AgBaFS in P4/nmm by DFT (PBEsol) -> bulk modulus 62 GPa
O<sub>2</sub>RbTl in R-3m by GW (G0W0 from PBE) -> computed E<sub>g</sub> 1.79 eV